Computed values

Calculations on CH5N7O3 (C2/c) with r²SCAN+rVV10 yield a V/N of 9 Å^3/atom.